Calculated properties

1. glassy La2Si2O7, one Ne atom, at one cell's bottleneck, in a ring of 3 La, 1 Si and 4 O atoms, centred 1.3 Å from the nearest atom of the undisturbed glass, closest contact Ne to O 2.42 Å, at the transition state: r²SCAN+rVV10 (remark: a learned potential made the glass; bonds of the glass change) QTAIM charge of Ne -0.04 e, maximum atomic displacement of the glass 1.25 Å, glass deformation energy E_def 0.97 eV